Simulation summary

(101)-oriented α-cristobalite SiO₂ with surface concentrations of 2.4 × 10¹⁴ OSi(CH3)3/cm² and 2.4 × 10¹⁴ OH/cm², C atom (in a molecule with no bond to the surface; bonded to 2 H, C and Zn; one of 2 alike) of intact adsorbed ZnEt2, adsorbed at a surface density of 0.61 × 10¹⁴ per cm² by r2SCAN+rVV10 (remark: one of several forms of this termination) => r(C-H) 1.10 Å, carbon–carbon bond length 1.53 Å, r(C-Zn) 1.95 Å, Δz above the uppermost heavy atom of the adsorbate-free surface -0.3 Å